| crystal | symmetry | system | functional | remark | result |
|---|---|---|---|---|---|
| breaking of the In-O bond in a cluster model of In₂O₃, In(OH)₂(H₂O)-OIn(OH)₂(H₂O), on reaction with Cl⁻ in the aqueous phase | - | 3 further explicit waters, etchant at 1 mol/L, a path on which the metal first binds the new group | ωB97M-V/C-PCM//B3LYP-D4 | this method missed its lab check; the change with temperature is unreliable; the metal has fewer neighbors than in many solids, so may react far more easily than its film; the metal may hold too few waters; ωB97M-V's barriers on metals are below measured ones; forms with a further bridge, which can be much lower, were left out | log10 of the per-bond transition state theory rate in s⁻¹ at 80 °C in 1 M etchant 4.6 |
| zinc monoxide (ZnO) | - | N interstitial, charge +2, spin 1/2, about Cs symmetry, nucleus: O with 4 Zn at 1.93 to 1.98 Å, 4.17 Å from the atom with the most spin, mean of 2 alike | r²SCAN on HSE06 geometries | this charge is never the stable one; the sign means little, as η is near 1 | ¹⁷O quadrupole coupling constant -0.35 MHz |
| polar orthorhombic (Pca21) ZrO2 with Ba on 3.12% of the cation sites and compensating vacancies on 1.56% of the O sites | - | (111) film at +2% biaxial strain, one quasi-random Zr31BaO63 cell, uniform polarization reversal with oxygen crossing the cation planes, through Pbcm | r2SCAN meta-GGA | the same calculation in r2SCAN+rVV10 missed its lab check; real films switch at far lower fields | homogeneous-switching coercive field from the path's steepest slope, forward 15.9 MV/cm; ideal coercive field from the steepest point of the switching energy profile, backward 14.3 MV/cm |
| α-quartz silicon(IV) oxide | P3₂21, No. 154 | Geᵢ migration, path: the lowest for long-range travel along one line, charge +2 | r2SCAN meta-GGA | not checked against measurements | migration energy ΔEm 0.11 eV; pressure derivative of the migration barrier, dE_m/dP -0.9 Å3; ∂Em/∂ε_biax in the (001) plane, tensile strain positive 4 meV/%; lower limit over orientations of the slope of hopping barrier versus tensile strain, uniaxial loading along [100] -39 meV/%; maximum strain derivative of the migration barrier over orientations, uniaxial stress along [100] (tensile strain positive) 28 meV/% |
| hydroxylated monoclinic HfO2(-111), with 2.3 terminal OH and 2.3 bridging OH per nm² | - | surface O atom (bonded to H and 3 Hf; donating an H bond to Cl; 1.1 Å below the adsorbate-free surface's top heavy atom) beside reacted Si(nPr)Cl3 (split into C3H7Cl2Si (on Hf and O) and Cl (on Hf)), coverage 0.76 per nm² | PBEsol ΔSCF on r²SCAN+rVV10 geometries | its lab check passed, but had no case like this; other products may be lower | O 1s core-level binding energy (CLBE, from the surface's pre-adsorption vacuum level, aligned to one measured peak) 536.87 eV; O 1s relative binding energy (substrate line set to zero) 1.53 eV |
| a-InZnO (In:Zn = 1:5) | - | Zn atom (neighbours O at 1.92, 1.97, 1.99 and 2.02 Å; nearest metal Zn at 2.71 Å; 2.52 Å from the defect) at interstitial H (charge +1; as a hydroxyl; nearest metals Zn at 2.4 Å, Zn at 2.4 Å, Zn at 2.4 Å, Zn at 2.5 Å and Zn at 2.5 Å) | r2SCAN meta-GGA | such values missed their lab check; a learned potential made the glass | ⁶⁷Zn NQCC (C_Q) -16.9 MHz; asymmetry parameter η of the electric field gradient tensor 0.56 |
| amorphous Al2O3 on amorphous Si3N4 | - | mean line of the regular O atoms inside the amorphous Al2O3 in a stack | PBEsol ΔSCF on HSE06 geometries | one small model of the interface | binding energy (BE) of oxygen 1s electrons referred to the top of the valence band of amorphous Si₃N₄, calibrated using one measured line 531.74 eV |
| low-density amorphous InGaZnO₄ (4.75 g/cm³) | - | O atom (bonded to 2 Ga and 1 Zn; 3.82 Å from the defect) at interstitial H (charge +1; as a hydroxyl; nearest metals Zn at 2.6 Å, In at 2.6 Å, In at 2.7 Å, Ga at 3.3 Å and Ga at 3.6 Å) | LAK on r²SCAN geometries | such values missed their lab check; a learned potential made the glass; includes a lasting rearrangement of the glass | ¹⁷O C_Q 5.31 MHz |
| gas-phase dissociation WF6(SMe2) → WF6 + Me2S | - | - | r²SCAN-D4//ωB97X-D3(BJ) | not checked against measurements | 0 K bond dissociation energy 0.21 eV |
| breaking of the Si-O bond in a cluster model of SiO₂, Si(OSiH₃)₃-OSiH₃, on reaction with F⁻ in the aqueous phase | - | 3 further explicit waters, etchant at 1 mol/L, associative path | PBE0-D3(BJ)/SMD//B3LYP-D4 | this method missed its lab check; in ωB97M-V/SMD it lies below a neighboring minimum, so is no barrier from that side | free energy of the Si–F bond-forming transition state TS1 relative to the isolated reactants at 25 °C 57.9 kJ mol⁻¹ |
| diamond cubic Si | Fd-3m | B on Si's site next to a vacancy of Si, charge 0, spin 1/2, about Cs symmetry, nucleus: B with 3 Si at 2.03 to 2.04 Å, part of the defect, 4.37 Å from the atom with the most spin | HSE06 hybrid DFT | in a test radical the isotropic part was over 25% off the all-electron value | principal ¹¹B hyperfine coupling constant of smallest magnitude 0.10 MHz; principal ¹¹B hyperfine coupling constant with the second-largest absolute value 0.26 MHz; ¹¹B principal hyperfine component Azz (largest in magnitude) 1.89 MHz; part of the ¹¹B hyperfine constant a_iso due to core-electron spin polarization -0.36 MHz |
| gas-phase reaction Mo(CO)5(PMe3) → Mo(CO)4(PMe3) + CO | - | - | a collision-limit estimate on r²SCAN-D4//PBE0-D3(BJ) | not checked against measurements | log10 of the upper limit to the high-pressure-limit rate constant (s⁻¹) at 200 °C -2.0; log10 of the upper limit to the high-pressure-limit rate constant (s⁻¹) at 300 °C 1.4; log10 of the upper limit to the high-pressure-limit rate constant (s⁻¹) at 400 °C 3.8 |
| reaction cyclo[CCHCHCHCH]* → CHCHCHCHC* on Si-terminated tetragonal MoSi2(112) | - | - | harmonic transition-state theory on rev-vdW-DF2 | this method missed its lab check on barriers; the surface itself rearranges; the barrier may be too low, as DFT didn't follow the whole path | log10 of the reverse rate constant in s⁻¹ at 300 °C 4.1 |
| the gas-phase reaction In(CH2SiMe3)Cl2 → InCl2 + CH2SiMe3 | - | - | ωB97M-V//PBE0-D3(BJ) | not checked against measurements | bond-breaking enthalpy at 298 K 273.6 kJ mol⁻¹; Gibbs free energy of reaction at 298 K and 1 bar 217 kJ mol⁻¹; Gibbs free energy of reaction at 500 K and 1 bar 176 kJ mol⁻¹; Gibbs free energy of reaction at 700 K and 1 bar 135 kJ mol⁻¹ |
| Zn substituting for one Ru atom at a depth of 2.2 Å in Ru/Si-terminated RuSi(110) (CsCl structure) | - | - | BEEF-vdW on rescaled rev-vdW-DF2 geometries | the same calculation in rev-vdW-DF2 missed its lab check on pure metals | substitution energy of Zn for Ru relative to bulk Zn and bulk Ru 2.19 eV; segregation energy ΔE_seg referenced to a like site 4.2 Å beneath the surface (negative values favour this site) -0.68 eV |
| *CH₃CH₂CH₂ → *CH₃CHCH₂ + *H over Ru(10-11) | - | - | r²SCAN+rVV10//rev-vdW-DF2 | not checked against measurements | reaction energy E_rxn, non-interacting separate adsorbates -0.56 eV |
| layered hexagonal Al₀.₇₅Sc₀.₂₅N, held flat, with Hf substituted on 6.25% of cation sites and 2.08% of cation sites left vacant for charge compensation | - | stress-free, one quasi-random Al32Sc12Hf3N48 cell | HSE06 on r²SCAN+rVV10 geometries | not checked against measurements | valence band edge relative to the wurtzite VBM, with levels aligned at the anions 0.56 eV; CBM offset from the wurtzite phase with alignment at the anions -0.21 eV |
| AlN(10-10), with one NH2 on each top Al and one H on each top N | - | reaction N-H* + BCl3 → N-BCl2* + HCl (first ligand exchange), 0.93 nm² cell | RPBE//r²SCAN+rVV10 | not checked against measurements | adsorption energy E_ads of the reactant (negative = exothermic) -0.36 eV; overall reaction energy ΔE (isolated reactants → isolated products) 0.09 eV; ΔE from infinitely separated reactants to infinitely separated products for the best of the sites tested -0.05 eV; reaction energy from isolated reactants to adsorbed products (before desorption) -0.29 eV; desorption energy of the gaseous byproduct 0.38 eV |
| a parallel bilayer of PtS2 on GaS in AbbA CaB stacking | - | sites lettered from the bottom, anions in capitals, strained to a common lattice | DFT-LDA | not checked against measurements | relative energy (AbbA BcA stacking taken as zero) 5.01 meV per unit cell; distance from the top atomic plane of the lower layer to the bottom atomic plane of the upper layer 2.875 Å; electrostatic potential difference (vacuum above minus vacuum below) -110.2 mV; in-plane rigid-layer mode frequency 18.5 cm⁻¹; layer-breathing mode (LBM) frequency for rigid layers 30.8 cm⁻¹ |
| VSi2 | P6222 | off-center C on V's site | LAK + defect scattering theory | not checked against measurements; only the initial slope, as a whole at.% may add far less | isotropic average of the dilute-limit defect resistivity per at.% 74.5 μΩ cm per at.% |
| rutile TiO₂ with 2 Ga_Ti and 1 V_O per 16-f.u. cell | - | lowest arrangement found, stress-free, space group Cm, the ideal rutile cell's axes a ≤ b | DFT (PBEsol) | not checked against measurements; functionals disagree on how polar it is; the cell is polar, so this may be a frozen ferroelectric's response; undoped rutile TiO2 comes out much too soft; includes local shifts around the defects | ionic polarization calculated from formal charges 9.5 μC/cm2 |
| polar orthorhombic (Pca21) Hf0.5Zr0.5O2 with Er on 6.25% of the cation sites and compensating vacancies on 1.56% of the O sites | - | stress-free, one quasi-random Hf15Zr15Er2O63 cell, uniform polarization reversal with the polar and spacer layers swapping roles | r²SCAN+rVV10 | not checked against measurements | energy barrier for polarization reversal 48.7 meV per formula unit; energy of the switched state referenced to the as-built state, dopants staying on the same sites 15.7 meV per formula unit; Psp (half the switching charge along c) 48.9 μC/cm2 |
| single Cr atom on freestanding 1H-WSe₂ monolayer with one Se vacancy in the top Se layer | - | - | RPBE on r²SCAN+rVV10 geometries | the same calculation in r2SCAN+rVV10 missed its lab check | E_ads at the most favorable site, referenced to the isolated atom, positive for binding 2.11 eV; energy at the top of the pass-through barrier, relative to the atom far from the sheet 0.72 eV; energy of the lowest-energy site referenced to the adatom on the pristine sheet -1.70 eV; saddle-point energy for permeation through the sheet, relative to an adatom on the pristine sheet 1.12 eV |
| interstitial-type H defect near the boundary of non-crystalline HfO₂ on non-crystalline InGaZnO₄ | - | 5.4 Å into the amorphous InGaZnO4 from interface 2, bonded to 1 O at charge +1, bonded to 1 O at charge -1 | HISS | one site in one model; the H stays a proton, with its electrons on the stack's own atoms; its depth differs with its charge; the same calculation in HSE06 missed its lab check | U_eff = E(q+1) + E(q−1) − 2E(q) at q = 0 -1.36 eV |
| elemental rhodium (Rh) | Fm-3m, No. 225 | substitutional P | RPBE + defect scattering theory | - | Δρ0/c in the dilute limit 3.89 μΩ cm per at.% |
| bare C54-TiSi₂(001) slab | - | reaction RuO4 → Ru* + O* + O* + O* + O* (in which further bonds part too), 1.57 nm² cell | r²SCAN+rVV10 | not checked against measurements; other bonds change too; the slab has a lower form | ΔE_rxn (separated reactants → adsorbed products, surface annealed) -12.92 eV |
| gallium mononitride (GaN) | - | Ti interstitial, in the lowest form on its migration path | DFT (PBEsol) | the supercell may bias an open shell's anisotropy; not checked against measurements | lowest principal value of the elastic dipole tensor for q = +3, EF = E_VBM (positive = expansive) 12.3 eV; intermediate principal value of the force dipole tensor (elastic dipole, positive for dilation of the crystal) in the +3 charge state, EF at the valence band top 23.7 eV; largest elastic dipole eigenvalue at charge +3, Fermi energy at the valence-band maximum (positive if the lattice expands) 24.1 eV |
| nickel-terminated CsCl-type NiAl(100) with an atomically flat, uncontaminated surface | - | primitive surface cell | PBEsol + Boltzmann transport | the same calculation in r2SCAN missed its lab check on pure metals | diffusivity of surface scattering, 1 - p (0 if perfectly specular) 0.078; resistivity increase due to surface scattering times film thickness, per surface, for thick films 0.89 μΩ cm nm; diffuse scattering fraction 1 - p before relaxation (0 for specular scattering) 0.116; resistivity increase due to surface scattering times film thickness, per surface, for thick films with specularity set to zero 11.46 μΩ cm nm |
| Ta-terminated rock-salt TaN(111), 7 atomic planes thick, sandwiched between CsCl-type RhAl(110) | - | listed from the bottom up, matched at 8:12:8 surface cells, strained by up to 2.9%, each crystal's close-packed rows turned from the last one's by 7° then 7° | r2SCAN meta-GGA | an idealized interface; a layer is distorted or partly rebuilt | interfacial separation between TaN and the overlying RhAl 2.37 Å; closest N-Al approach between the TaN and the upper RhAl 3.77 Å; closest N-Rh approach between the TaN and the upper RhAl 3.52 Å; closest Ta-Al approach between the TaN and the upper RhAl 2.69 Å; closest Ta-Rh approach between the TaN and the upper RhAl 2.53 Å |
| tritantalum pentanitride (Ta₃N₅) | Cmcm, No. 63 | Hf on the Ta site, on the 4c site with 6 N neighbours at a mean 2.08 Å | r²SCAN with HSE06 band edges | this method missed its lab check | highest stable defect charge state 3 e; lowest stable defect charge state -1 e |
| interstitial O in a stack of amorphous Al2O3 between Mo(110) electrodes with 6.2 more O per nm² | - | 1.1 Å from the electrode's outer plane at interface 2, 8.9×10¹³ per cm² | HSE06 hybrid DFT | one site in one model; not checked against measurements | defect formation energy at the electrode Fermi level, referenced to O₂ molecules -3.90 eV |
| zinc blende Si₀.₅Ge₀.₅ | - | Si monovacancy, an ordered alloy, charge -3, spin 1/2, about C2v symmetry, nucleus: Si with 4 Ge at 2.41 to 2.47 Å, 2.47 Å from the atom with the most spin, mean of 2 alike | r²SCAN on HSE06 geometries | - | Voronoi atomic spin population ρ 0.067 electrons |